Simulation summary

LaWN3 (R3c) / HSE06 with spin-orbit coupling / overall share of the valence edge's spins on one axis in HSE06 99 % / valley splitting of the valence edge in HSE06 0.000 meV / share of Rashba's pattern in the valence edge's spins in HSE06 53 %
Tl4GeS4 (Cc) / HSE06 with spin-orbit coupling / overall share of the valence edge's spins on one axis in HSE06 75 % / valley splitting of the valence edge in HSE06 0.000 meV / share of Rashba's pattern in the valence edge's spins in HSE06 22 %
Ag₂HgSe₄Sn (I-4) / HSE06 with spin-orbit coupling / overall share of the valence edge's spins on one axis in HSE06 51 % / spin splitting at the conduction edge in HSE06 0.000 meV / linear coefficient of the conduction edge's spin splitting in HSE06 0.01 eV Å / share of Rashba's pattern in the conduction edge's spins in HSE06 0.00 % / valley splitting of the valence edge in HSE06 0.000 meV / excess of the least direct gap over the band gap with spin-orbit coupling in HSE06 0.00 eV